r2SCAN gives a (100) slab of Mg2Pd3Pt [Cmmm] (film thickness 8.0 Å) a mean nearest-neighbor separation of 2.706 Å, a height difference between the highest and lowest nuclei in the film of 6.093 Å and a smallest interatomic separation of 2.677 Å.
r2SCAN predicts that a (11-20) slab of Ru4Ti3Zn [R-3m] (film thickness 4.3 Å) has a mean nearest-neighbor separation of 2.471 Å, a height difference between the highest and lowest nuclei in the film of 2.429 Å and a smallest interatomic separation of 2.406 Å.